| crystal | symmetry | case | theory | remark | result |
|---|---|---|---|---|---|
| ordered In0.25Ga0.75As0.75Sb0.25 | R3m | neutral In vacancy (V_In), relative to the pure elements, supercell of 32 atoms | DFT-PBEsol | - | ΔEf 0.5 eV |
| MnGaGe | P4/nmm | Sn-on-Ga substitution (Sn_Ga), 1 of 8 replaced | PET-OMat-S (machine-learned potential) | - | substitution energy E_sub 0.8 eV |
| MgNb2Rh3 | P4/mmm | (110) face, film thickness 4.1 Å | DFT (r2SCAN) | - | work function Φ 4.1 eV |
| HfMn2 | P63/mmc | (10-10) face, film thickness 4.2 Å | DFT-PBEsol | - | work function Φ 3.8 eV |
| Cd4Al6O12Te | I-43m | neutral Al-on-Cd antisite, 46-atom cell | DFT (r2SCAN) | - | calculated width of the largest electronic gap close to EF 2.834 eV; calculated ε(lowest unoccupied) − ε(highest occupied) 0.000 eV |
| ferroelectric LiNbO3 | R3c | Ge substituting for Nb, 1 in 8 | SOGGA | - | net spin magnetic moment per cell 0.999 μB; maximum spin magnetic moment on a single atom 0.202 μB |
| Pt2Ni3 | I4/mmm | (101) face, film thickness 10.6 Å | DFT (r2SCAN) | - | ⟨dNN⟩ 2.437 angstrom; vertical distance between the film's topmost and bottommost nuclei 9.623 angstrom; minimum interatomic distance 2.343 angstrom |
| pyrite-type ZnO2 | - | Pb-on-Zn substitution (Pb_Zn), 1 of 16 replaced | optPBE-vdW | - | substitution energy E_sub 1.6 eV |
| W3Mo2GeSi9 | Fmm2 | neutral Ge-on-W antisite (next to 3 Ge and 7 Si), 45-atom cell, from the pure elements | DFT-PBEsol | - | ΔEf 4.8 eV |
| SrIr2B2 | Fddd | neutral B vacancy (V_B), relative to the pure elements, supercell of 30 atoms | r²SCAN+SOC | doubtful: it includes the strain energy of another functional's geometry | ΔEf 2.6 eV |
| ZrPdAg | I4mm | (110) face, film thickness 4.9 Å | r²SCAN+SOC | - | surface energy per unit area 1.4 J/m^2 |
| Zr6AlO | R-3 | (11-20) face, film thickness 4.2 Å | DFT (r2SCAN) | - | work function Φ 3.5 eV |
| HfPd5Cu2 | C2/m | neutral Hf vacancy (V_Hf), relative to the pure elements, supercell of 32 atoms | r²SCAN+SOC | doubtful: it includes the strain energy of another functional's geometry | ΔEf 4.9 eV |
| ordered YOBr0.5I0.5 | P4mm | - | r²SCAN+D3(BJ) | - | calculated width of the largest electronic gap close to EF 3.993 eV; calculated ε(lowest unoccupied) − ε(highest occupied) 3.993 eV |
| Ga24Al8AsN27P4 | P3m1 | - | DFT (r2SCAN) | - | near-Fermi-level density of states (DOS, window half-width ≈ 0.4 eV) 0.036 states/eV per atom |
| LiLuPdGe | F-43m | neutral antisite Li on the Ge sublattice (Li_Ge), relative to the pure elements, supercell of 32 atoms | hybrid DFT (HSE06) | doubtful: it includes the strain energy of another functional's geometry | ΔEf 2.6 eV |